First-principles data

When a surface Ti atom (bonded to 5 O, and to O of the adsorbate; 1.6 Å below the adsorbate-free surface's top heavy atom; Ti-O 1.85 to 2.04 Å, Ti-adsorbate O 2.01 Å) beside the adsorbed product of the step OH* + MeSO3H → O3SMe* + H2O on surface-hydroxylated anatase TiO<sub>2</sub>(001) (4.7 OH_t/nm²) (coverage 0.78 per nm²) is calculated with HSE06 ΔSCF on r²SCAN+rVV10 geometries (remark: its lab check passed, but had no case like this; the real surface's full reconstruction is left out; the product may have lower forms; less sure for a transition metal in a compound), the XPS chemical shift of Ti 2p3/2 from the substrate component is 0.15 eV.